Computed values

H₃O⁺-mediated Sc–N bond hydrolysis in ScF₂(H₂O)–NHSc(OH)₂(H₂O) (ScN cluster model) in aqueous solution, 1 M etchant, +3 explicit H2O, hydrolytic cleavage / LC-ωPBE-D3(BJ)/SMD//B3LYP-D4 (remark: this method missed its lab check; includes the metal's uptake of water; the metal may hold too few waters; forms with a further bridge, which can be much lower, were left out) / G_rel of the reactant complex (RC) at 25 °C, with the infinitely separated reactants set to zero: -122.0 kJ mol⁻¹ / Gibbs free energy of the TS relative to separated reactants, Sc-N cleavage with H transfer, at 25 °C: -65.2 kJ mol⁻¹ / ΔG(separated reactants → product complex) at 25 °C: -168.9 kJ mol⁻¹
one adsorbed antimony atom at a step with a triangular microfacet (B type) on the (111) surface of iridium / RPBE (remark: the same calculation in r2SCAN+rVV10 missed its lab check on barriers) / terrace migration energy for hopping, upper terrace: 0.300 eV / Ed for hopping along the lower side of the step edge: 0.586 eV / step-descent barrier by hopping, from the upper step edge: 0.564 eV / EES (hopping), descent saddle relative to terrace saddle: 0.072 eV
single W adatom on the W/Ru(0001) surface alloy with 25% W in the top layer / r²SCAN+rVV10 (remark: the added element's arrangement is assumed) / adatom–Ru bond length (shortest) at the most stable site: 2.33 angstrom / vertical distance above the outermost atom of the clean surface, at the minimum-energy site: 1.76 angstrom / atoms-in-molecules (AIM) charge at the lowest-energy site: 0.50 e / size of the adatom's Hirshfeld spin moment at its lowest-energy binding site: 0.00 μ_B
4-layer stack of GaSe in AbbA CaaC BccB CbbC stacking, bottom-up stacking notation, uppercase anions / r²SCAN+rVV10 (remark: not checked against measurements) / valence-band maximum (VBM) energy referenced to the upper vacuum level, at a fraction 0.07 of the path from Γ to K: -5.480 eV / VBM weight on layer 1 from the bottom: 16 % / VBM weight on layer 2 from the bottom: 38 % / VBM weight on layer 3 from the bottom: 34 % / VBM weight on layer 4 from the bottom: 12 % / vacuum-aligned CBM at the Gamma point (top-side vacuum reference): -3.767 eV
TiC [Fm-3m, #225], vacancy-assisted Y migration, substitutional on the Ti site, paired with V_Ti / r2SCAN / Bader atomic charge of yttrium in the transition-state configuration: 1.60 e / local magnetic moment on Y in the transition state: 0 μ_B / defect relaxation volume in the saddle-point configuration: 14.1 Å³ / shortest Y–C separation in the transition-state geometry: 2.27 angstrom / shortest Y–Ti separation in the transition-state geometry: 2.79 angstrom
GaF₃(01-12) with one added GaF₃ unit, reaction Ga(NMe2)2* + F* → GaF(NMe2)2(g) at the added Ga atom (originally bonded to 6 F), 2.01 nm^2 surface supercell / rev-vdW-DF2//r²SCAN+rVV10 (remark: not checked against measurements; a state may be metastable) / energy to desorb the etch product: 3.64 eV
amorphous In-Ga-Zn oxide (In:Ga:Zn = 5:1:6), Zn atom (bonded to 5 O; 3.60 Å from the defect) at an O vacancy holding two H (charge 0; as two H on metals; the missing O was bonded to 1 In and 2 Zn; nearest metals Zn at 1.9 Å, In at 2.1 Å, Zn at 2.1 Å, Zn at 2.8 Å and Zn at 3.0 Å) / LAK on r²SCAN geometries (remark: such values missed their lab check; a learned potential made the glass; includes a lasting rearrangement of the glass) / ⁶⁷Zn quadrupolar coupling constant C_Q: 13.1 MHz
bare, unpassivated (-111) surface of the monoclinic polymorph of HfO₂, surface Hf atom (bonded to 6 O, and to F of the adsorbate; 0.9 Å below the adsorbate-free surface's top heavy atom; one of 3 alike) beside reacted SF4 (split into F3S (on Hf and O) and F (on Hf)), surface concentration Γ = 0.76 nm⁻² / r²SCAN on r²SCAN+rVV10 geometries (remark: other products may be lower) / Hf Bader charge (ground state): 2.63 e / Hf Bader charge (core-hole state, incl. hole charge): 2.78 e / range of initial-state Hf 4f7/2 core-level shifts among like atoms (max − min): 0.33 eV
initially clean Si(111)-(2×2) adatom–rest-atom surface after adsorption of 11.7 Cl atoms per nm², reaction HCl(g) → Cl(surface) + 1/2 H2(g), 1.53 nm^2 surface supercell / rev-vdW-DF2//r²SCAN+rVV10 (remark: r2SCAN+rVV10 missed its lab check on metals; a rebuilt layer, which a real surface needn't reach) / cumulative average reaction energy up to this coverage, starting from zero: -1.33 eV
a-GaZnO (Ga:Zn = 1:2), O atom (bonded to 1 Ga and 2 Zn; to 1 Ga and 3 Zn without the defect; 3.39 Å from the defect) at an O vacancy with one H 3.9 Å away (charge -1; as H on metal; the missing O was bonded to 1 Ga and 3 Zn; the metals nearest to the vacant site are Zn at 1.5 Å, Zn at 1.6 Å, Zn at 1.8 Å, Zn at 2.0 Å and Zn at 3.3 Å) / r2SCAN (remark: not checked against measurements; a learned potential made the glass; metals trap two of the electrons, and in HSE06 such forms are almost never as stable as charge +1; without the cell's charged background, about 0.2 eV higher per unit of positive charge; with the core hole its sign may differ) / O 1s BE shift (initial state only) vs. mean O BE of the defect-free film: -0.33 eV / initial-state contribution to the O 1s binding energy shift, referenced to the same atom with no defect present: -0.56 eV
InP [F-43m], (111) surface, 20.5 Å slab, with a stepped cut in a cell of 8.35 × 8.35 Å at 60°, on one of the slab's two faces, for the P atom 1.04 Å below the outermost atom / r2SCAN (remark: may depend on the slab's thickness) / Bader charge: -0.82 e / closest P-In contact: 2.521 angstrom
amorphous In-Ga oxide (In:Ga = 1:1), O atom (bonded to 2 In and 1 Ga; 3.53 Å from the defect) at interstitial H (charge -1; as a hydroxyl; nearest metals In at 2.5 Å, In at 2.5 Å, In at 2.6 Å, In at 2.8 Å and Ga at 3.0 Å) / HSE06 on r²SCAN geometries (remark: such values missed their lab check; a learned potential made the glass; metals trap two of the electrons, and in HSE06 such forms are almost never as stable as charge +1; includes a lasting rearrangement of the glass) / NQCC C_Q for ¹⁷O: 6.04 MHz
hydroxylated wurtzite ZnO(0001), with 5.6 bridging OH per nm², surface Zn atom (bonded to 3 O, and to I of the adsorbate; 1.2 Å below the adsorbate-free surface's top heavy atom; one of 2 alike) beside reacted SiH2I2 (split into SiH2 (on O) and 2 × I (on Zn)), coverage 0.92 per nm² / HSE06 ΔSCF on r²SCAN+rVV10 geometries (remark: its lab check passed, but had no case like this; the slab has an unscreened polarization field; the slab's own field lowers the top's lines by roughly 0.2 eV against the substrate's; its calibration, in a metal, may not carry over; other products may be lower) / Zn 2p3/2 binding energy (referenced to the vacuum level of the adsorbate-free surface, calibrated to one measured line): 1024.41 eV
bixbyite In2O3 [Ia-3], Hf on In's site next to interstitial F, charge +1, spin 1/2, on the In site with 6 O at a mean 2.19 Å, about C1 symmetry, nucleus: In with 6 O at 2.09 to 2.23 Å, 2.13 Å from the atom with the most spin / HSE06 (remark: a lower, rearranged state exists; the isotropic part lacks core polarization) / ¹¹⁵In isotropic hyperfine constant: -90.1 MHz / anisotropic ¹¹⁵In hyperfine interaction constant b (A∥ = a + 2b): -2.21 MHz
amorphous GeO2, reaction Ge-O + CH3OH → Ge-OCH3 + H-O of one molecule with one Ge-O bond, at one 1.77 Å bond picked for a low product, with the attacked Ge bonded to 4 O, and the leaving O to 2 Ge at an angle of 111° to the bond / PBE0-D3(BJ) on r²SCAN+rVV10 geometries (remark: the same calculation in r2SCAN+rVV10 missed its lab check on reaction energies; a learned potential made the glass; other bonds change too; the attacked bond doesn't fully break) / overall reaction energy from the free gas molecule and guest-free glass to the product (negative if downhill): -0.62 eV
zircon-type ZrSiO₄, interstitial B (Bᵢ) diffusion, path: the lowest for long-range travel, charge -1 / DD-r²SCAN (remark: a rival form or path lies close; not checked against measurements) / lowest principal value of the migration dipole tensor, P_saddle − ⟨P_ground⟩ with the ground state averaged over its orientations (positive when it dilates the lattice): -19.7 eV / ΔP2 (ΔP1 ≤ ΔP2 ≤ ΔP3), principal values of the saddle-point elastic dipole minus the orientation-averaged ground-state dipole, positive = expansive: -6.8 eV / largest principal value of the saddle-point elastic dipole tensor relative to the orientationally averaged ground-state dipole tensor (positive for lattice expansion): 8.7 eV
amorphous In-Ga-Zn oxide (In:Ga:Zn = 2:1:3), O atom (bonded to 4 Zn; 3.52 Å from the defect) at an O vacancy holding one H (charge +1; as H on metal; the missing O was bonded to 1 In and 2 Zn; nearest metals Zn at 1.8 Å, In at 2.0 Å, Zn at 2.6 Å, Zn at 3.4 Å and Zn at 3.4 Å) / r2SCAN (remark: not checked against measurements; a learned potential made the glass; without the cell's charged background, about 0.2 eV higher per unit of positive charge; with the core hole its sign may differ) / O 1s BE shift (initial state only) vs. mean O BE of the defect-free film: -0.22 eV / initial-state contribution to the O 1s binding energy shift, referenced to the same atom with no defect present: 0.09 eV
amorphous multicomponent oxide with In, Ga and Zn cations in a mole ratio of 1:4:1, Zn atom (with a share of the trapped electrons; neighbours O at 1.92, 1.99 and 2.04 Å; nearest metal Zn at 2.51 Å; 1.68 Å from the defect) at an O vacancy (charge 0; the missing O was bonded to 1 In, 1 Ga and 2 Zn; nearest metals Zn at 1.7 Å, In at 1.7 Å, Zn at 1.8 Å, Ga at 2.4 Å and Ga at 3.6 Å) / LAK ΔSCF on r²SCAN geometries (remark: not checked against measurements; a learned potential made the glass) / Zn 2p core-level shift (CLS) from the mean Zn binding energy in the pristine film: 0.01 eV
the reaction SiH3Cl* → SiH2Cl* + H* on Si-terminated IrSi(011) (axes b < a < c) precovered with 8.9 Cl per nm², 1.57 nm² cell / rev-vdW-DF2 (remark: the saddle has no imaginary mode on a rigid slab; DFT didn't follow the whole path) / stretched Si-H bond length in the TS geometry (bond breaking): 1.55 angstrom / q_Bader(ads) at the TS: 0.13 e / ΔZPE‡ (forward): -0.01 eV
MgO, interstitial Al atom (Alᵢ), charge state +1 / HSE06 / Al self-force constant along the softest principal axis: 21.1 eV/Å² / Al self-force constant in the principal direction of intermediate stiffness: 21.1 eV/Å² / on-site force constant of Al along the stiffest direction: 29.7 eV/Å²
gas-phase dissociation Co(acac)(C2H4)⁺ → Co(acac) + C2H4⁺, acac: acetylacetonato / ωB97M-V//ωB97X-D3(BJ) (remark: not checked against measurements) / dissociation energy at 0 K: 5.33 eV
tetragonal (P42/nmc) HfO2 with S on 3.12% of the anion sites, stress-free, Hf32O62S2 cell / r²SCAN+rVV10 (remark: the tetragonal cell is distorted, and is tetragonal only on average) / mean qB(Hf): 2.72 e / mean qB(O): -1.36 e / mean qB(S): -1.19 e
a-InGaO (In:Ga = 1:5), Ga atom (bonded to 4 O; 3.95 Å from the defect) at an O vacancy (charge +2; the missing O was bonded to 1 In and 2 Ga; nearest metals Ga at 1.7 Å, Ga at 2.3 Å, In at 2.5 Å, Ga at 3.0 Å and Ga at 3.2 Å) / r2SCAN (remark: not checked against measurements; a learned potential made the glass; without the cell's charged background, about 0.2 eV higher per unit of positive charge; with the core hole its sign may differ) / Ga 1s BE shift (initial state only) vs. mean Ga BE of the defect-free film: -0.09 eV / initial-state contribution to the Ga 1s binding energy shift, referenced to the same atom with no defect present: -0.25 eV
attack of HF₂⁻(aq) that breaks the Zr–O bond of Zr(OSiH₃)₂(OH)-OSiH₃ (a cluster representing zirconium silicate), 1 M etchant, 3 more waters treated explicitly, bond from the metal to the incoming group forms first / ωB97M-V/SMD//B3LYP-D4 (remark: this method missed its lab check; includes the metal's uptake of water; the metal may hold too few waters; forms with a further bridge, which can be much lower, were left out) / G_rel of the reactant complex (RC) at 25 °C, with the infinitely separated reactants set to zero: -35.8 kJ mol⁻¹ / Gibbs free energy of the first transition state (Zr-F bond formation and Zr-O bond cleavage) relative to the separated reactants at 25 °C: 11.2 kJ mol⁻¹ / free energy of intermediate 1 (bond not yet cleaved, new ligand other than water bound to the metal) at 25 °C with respect to the separated reactants: -74.6 kJ mol⁻¹ / free energy of the second transition state with respect to the isolated reactants, Zr–F bond making and Zr–O bond breaking, 25 °C: -33.9 kJ mol⁻¹ / ΔG(IM2) relative to isolated reactants (bond unbroken, new metal-bound group other than H₂O, T = 25 °C): -101.5 kJ mol⁻¹ / Gibbs energy ΔG of transition state 3 (hydrogen transfer step) with respect to infinitely separated reactants at 25 °C: -63.2 kJ mol⁻¹
thermal ALD of CuAl on Al/Cu-terminated η2-CuAl(001) (axes b < c < a) from Cu(hfac)2, then Al(CH3)2Cl, then H2, doses: 10 Pa for 2 s then 100 Pa for 10 s then 100 Pa for 10 s, with 5 s purges, hfac: hexafluoroacetylacetonate / a mean-field microkinetic model on RPBE//rev-vdW-DF2 (worse than guessing on published processes) (remark: this model missed its lab check; the precursor already loosens a ligand as it lands; the model has no sink for the precursor's carbon, so any that stays limits growth; saturation is unsure, as dense layers rebuild the surface; no growth of CuAl, with solid Al2O3 favoured; that may be false, as this functional puts deposition too far uphill) / net Al atom uptake per ALD cycle at 100 °C: 0.00 atoms/nm² / net Cu atom uptake per ALD cycle at 100 °C: 0.00 atoms/nm² / net Al atom uptake per ALD cycle at 200 °C: -0.0087 atoms/nm² / net Cu atom uptake per ALD cycle at 200 °C: 0.00 atoms/nm²
4H-SiC, Ti-C pair (Ti(Si)–Cᵢ), 4H polytype, charge +1, spin 1/2, on the quasi-cubic site of Si, about Cs symmetry, nucleus: C with 1 C at 1.29 Å, 1 Si at 1.78 Å and 1 Ti at 2.07 Å, part of the defect, 1.29 Å from the atom with the most spin / DD-PBE0 on HSE06 geometries (remark: this charge is never the stable one) / A_iso(¹³C): -10.3 MHz / ¹³C anisotropic hyperfine parameter b (A∥ = a + 2b): 15.9 MHz / Voronoi spin population of the atom: 0.137 electrons
α-cristobalite SiO2(101) with 4.9 single silanols per nm², reaction O-TiBr3* + H2O → O-TiBr2(OH)* + HBr (co-reactant's ligand exchange; following O-H* + TiBr4 → O-TiBr3* + HBr; the grafted Ti is bonded to one O of the surface), 1.63 nm² cell / transition-state theory on rev-vdW-DF2//r²SCAN+rVV10 (remark: r2SCAN+rVV10 missed its lab check on barriers; the products lie above the transition state) / log10 k for the surface reaction of the adsorbed reactant (k in s⁻¹, 300 °C): 6.3 / log10 k for the surface reaction of the adsorbed reactant (k in s⁻¹, 400 °C): 7.2
MgZn3Se4 [P-43m], Li on Zn's site, an ordered alloy / DD-RSH-CAM (remark: a lower state may be missing; a further charge may be stable; this method missed its lab check) / highest stable charge state: 1 e / minimum stable charge q_min: -1 e
erbium-doped HfO₂, antipolar orthorhombic phase (Pbca), 6.25% of cation sites doped, 1.56% of oxygen sites vacant as compensation, film constrained in plane to the (001) net of the polar phase, biaxially strained by -2%, own lowest-energy orientation, alloy modeled by one Hf₃₀Er₂O₆₃ SQS / LDA (remark: not checked against measurements) / relative energy with respect to the ferroelectric Pca2_1 film: -39.4 meV per formula unit
GaN, O-H pair (O(N)–Hᵢ), spin magnetic moments of 1 and 0 μB in charge states +1 and 0, respectively, metastable in charge state +1 / HISS (remark: one charge is never the lowest (negative U); the pair isn't bound at some charges; such barriers missed their lab check, and real ones can be far lower) / classical electron-capture energy barrier from the crossing of the configuration-coordinate curves, initial charge +1: 0.24 eV / activation barrier for capture of an electron at charge +1, Marcus model: 0.34 eV / classical activation energy for hole capture at charge 0, from the CC diagram: 0.06 eV / hole capture barrier from Marcus theory (initial charge state 0): 0.01 eV
amorphous Si-O-C network in which 9% of the atoms are C and none are H (model stoichiometry Si₄₂C₁₀O₆₄), reaction Si-C + H2S → Si-SH + H-C of one molecule with one Si-C bond, minimum over the sampled bonds of this type / r²SCAN on r²SCAN+rVV10 geometries (remark: barely checked against measurements; the glass is a bond-switching model; probably about 0.2 eV too low, to judge by coupled cluster on molecules) / transition-state energy relative to the gas-phase molecule and pristine glass: 1.88 eV
AlN(0001) at an F coverage of 3/4 relative to the outermost Al atoms, recoil ejection of AlF from the surface, E_kick = 13.7 eV away from the surface along its normal, on AlF as a whole incl. bridging ligands, single run, 3 Al-N and 1 F-Al anchoring bonds, Al 1.81 Å below the topmost atom, 1.00 nm² cell, 0 K / r²SCAN molecular dynamics / change in potential energy ΔU at t = 104.63 fs: 10.49 eV / change in potential energy ΔU at t = 127.31 fs: 9.82 eV / change in potential energy ΔU at t = 163.78 fs: 10.47 eV